Simulation summary

With r2SCAN, we obtain for RhIr3 [Cmmm] a total EPC strength λ of 0.439 and an electronic mean free path at room temperature of 7.249 nm.